LiNbO3-type magnesium titanate; r2SCAN+rVV10; calculated min. direct gap: 4.06 eV; vs measured: MgTiO3 (R-3): band gap = 3.7 eV (298 K)
TlPt<sub>2</sub>Se<sub>3</sub> (P-3m1, trigonal); HSE06+D3; magnetic moment: 0.0 μB/atom
Sc<sub>2</sub>RuZn<sub>5</sub> (Pn-3m, cubic); DFT (r2SCAN); compression modulus: 110 GPa
Mn<sub>6</sub>FeOsIr<sub>2</sub> (I4<sub>1</sub>md, tetragonal); DFT (r2SCAN); formation enthalpy: -0.2 eV/atom
K<sub>2</sub>NaNiF<sub>6</sub> (I4/mmm, tetragonal); r2SCAN+U; cell volume per atom: 14 Å3/atom
Ba2ZnMoO6 (Fm-3m); r2SCAN+U; magnetic moment: 0.0 μB/atom
BaCdH4 (Cmc21); DFT (r2SCAN); calculated min. direct gap: 2.49 eV
BaPb<sub>2</sub>I<sub>6</sub> (P-62m, hexagonal); vdW-DF-cx; calculated energy gap: 1.5 eV
Ag<sub>2</sub>AuIn<sub>6</sub> (I4/mmm, tetragonal); DFT (r2SCAN); crystallographic density D<sub>x</sub>: 8.49 g/cm^3; decomposition energy ΔE<sub>d</sub> (compound minus competing phases): 3 meV/atom; cohesive energy per atom: 2.76 eV/atom; DOS(E<sub>F</sub>): 0.34 per eV per atom
KBa<sub>2</sub>Cd<sub>2</sub>Pb<sub>4</sub> (Cmcm, orthorhombic), non-spin-polarized; DFT (r2SCAN); crystallographic density D<sub>x</sub>: 6.76 g/cm^3; cohesive energy per atom: 2.47 eV/atom; DOS(E<sub>F</sub>): 0.43 per eV per atom
CsCl-type GdRh; DFT (PBE); magnetic moment: 0.0 μB/atom; vs measured: GdRh (phase not stated): saturation moment per atom = 3.3 μB (4.2 K)
Li<sub>5</sub>Mn<sub>2</sub>BiP<sub>2</sub> (I4/mmm, tetragonal); r2SCAN+rVV10; magnetic moment: 0.0 μB/atom
B<sub>2</sub>SeS<sub>2</sub> (P2<sub>1</sub>/m, monoclinic); r2SCAN+rVV10; formation enthalpy: -0.3 eV/atom
CdMnO<sub>3</sub> (Pnma, orthorhombic); DFT (PBE); maximum local magnetic moment: 2.35 μ_B; J<sub>s</sub>: 0.00 T; FM stabilisation energy against the most favourable competing order: -34 meV per magnetic atom
rutile-type palladium(II) fluoride; DFT (PBE); maximum local magnetic moment: 1.11 μ_B; J<sub>s</sub>: 0.00 T; FM stabilisation energy against the most favourable competing order: -141.8 meV per magnetic atom
Na<sub>3</sub>PaSe<sub>4</sub> (P2/c, monoclinic); DFT (r2SCAN); electronic dielectric permittivity ε<sub>el</sub> (r2SCAN meta-GGA): 5.46